## NbLa$_{3}$O$_{7}$ (Cmcm)
DFT-HSE06 results
computed energy gap: 4.46 eV
lab value: NbLa3O7 (phase not stated): band gap 3.9 eV (powder)

## AlZnMgY (F$\bar{4}$3m), pressurized to 1.5 GPa
DFT-HSE06 results
remark: without LO-TO splitting
top zone-centre optical mode: 267 cm^-1

## InGa2Ge (Pmmm)
DFT (LDA) results
remark: doubtful: the k-mesh, or the interpolation on it, may be too coarse
density of electronic states g(E) within roughly 0.2 eV on either side of the Fermi level: 0.454 states/eV per atom
mean carrier speed at the Fermi energy: 8.885 10⁵ m/s

## Au$_{5}$V (P2/m), +1.5% biaxial strain parallel to (001), zero out-of-plane strain
DFT-HSE06 results
magnetic moment: 0.00 μB/atom

## AlCoO$_{3}$ (R$\bar{3}$)
DFT-PBEsol results
average volume per atom: 8.5 Å3/atom

## Al$_{4}$CuAg (R$\bar{3}$m), lattice parameters set to RuCuAl$_{4}$ values
DFT-HSE06 results
density of electronic states g(E) within roughly 0.2 eV on either side of the Fermi level: 0.237 states/eV per atom

## AlIn$_{5}$P$_{6}$ (R3)
DFT-PBEsol results
directional harmonic mean hole mass ⟨1/m$_{h}$*⟩⁻¹: 0.211 m0
isotropic shear modulus μ (Hill approximation): 33.50 GPa
E$_{Hill}$: 86.59 GPa
c$_{11}$: 117.8 GPa
c$_{12}$: 50.47 GPa

## Bi$_{3}$In$_{4}$Sb (P$\bar{4}$3m)
DFT-r2SCAN results
density ρ: 6.652 g/cc
mean nearest-neighbour distance: 2.884 Å
a-axis lattice constant: 6.706 Å
mean nearest-neighbour (NN) distance of antimony for a coordination number of 4: 2.864 Å
mean nearest-neighbour (NN) distance of bismuth for a coordination number of 4: 2.917 Å

## ErCsS$_{2}$ (R$\bar{3}$m), (0001) plane strained biaxially by +1.2%
DFT-r2SCAN results
average volume per atom: 29.2 Å3/atom

## ordered Mg$_{0.75}$Zn$_{0.25}$S$_{0.75}$Te$_{0.25}$ (R3m), lattice parameters set to Cd$_{3}$ZnS$_{3}$Te values
HISS results
computed smallest direct gap: 3.083 eV

## BiCu$_{2}$CsCl$_{6}$ (R$\bar{3}$), pressurized to 1 GPa
DFT-HSE06 results
computed energy gap: 3.58 eV

## TiWVC3 (P3m1), -1% biaxial strain in the (10-10) plane
PET-OMAD-S (machine-learned potential) results
min. optical phonon freq. at Γ (imag. as negative): 110.5 cm^-1

## In$_{3}$Hg$_{6}$Nb$_{2}$Ta (Cmmm), lattice parameters set to TaNb$_{2}$Au$_{6}$In$_{3}$ values
PET-OMAD-S (machine-learned potential) results
remark: without LO-TO splitting
top zone-centre optical mode: 212 cm^-1

## ordered Mg$_{0.8}$Zn$_{0.2}$S$_{0.4}$Se$_{0.6}$ (Imm2)
DFT-r2SCAN results
orientationally averaged electronic relative permittivity ε$_{r}$,∞: 4.389
static refractive index n(0) averaged over directions: 2.095

## B$_{4}$PAsSb$_{2}$ (R3m), under uniaxial strain of +0.5% in the [11$\bar{2}$0] direction
DFT-HSE06 results
min. optical phonon freq. at Γ (imag. as negative): 83.99 cm^-1

## MnGa2S4 (I-4), -1.5% biaxial strain in the (001) plane
r2SCAN+rVV10 results
magnetic moment: 0.71 μB/atom

## V4NiGa (Cmmm), on the lattice of V4AuGa
AM05 results
density of electronic states g(E) within roughly 0.2 eV on either side of the Fermi level: 1.657 states/eV per atom

## zinc-blende BeO, (001) plane strained biaxially by -3%
DFT-HSE06 results
computed energy gap: 8.50 eV
lab value: unstrained BeO (P63mc): band gap 10.6 eV

## VO$_{2}$ (P6$_{3}$/mmc)
rVV10 results
density of electronic states g(E) within roughly 0.2 eV on either side of the Fermi level: 0.528 states/eV per atom
spin polarization near the Fermi level: -69.66 %
largest local magnetic moment (spin contribution): 0.518 μ_B

## GaO (F$\bar{4}$3m)
PBEsol+D3 results
average volume per atom: 13.5 Å3/atom

## BeCsSb (P$\bar{6}$m2)
DFT-PBEsol results
enthalpy of formation: -0.21 eV/atom

## Nb$_{3}$B$_{4}$ (Immm), (100) plane strained biaxially by -0.8%
DFT-r2SCAN results
density of electronic states g(E) within roughly 0.2 eV on either side of the Fermi level: 0.274 states/eV per atom
E$_{strained}$ − E$_{unstrained}$: 2.643 meV atom⁻¹
avg. in-plane stress (+ = tension): -5.207 GPa

## Al$_{4}$Ga$_{2}$PdLa (P4/mmm)
DFT-r2SCAN results
density ρ: 5.425 g/cc
mean nearest-neighbour distance: 2.614 Å
a-axis lattice constant: 4.292 Å
c: 8.186 Å
average Pd-site bond length (8 nearest neighbors): 2.553 Å

## ordered LiBeP$_{0.5}$Sb$_{0.5}$ (P4mm)
SCAN results
computed smallest direct gap: 1.105 eV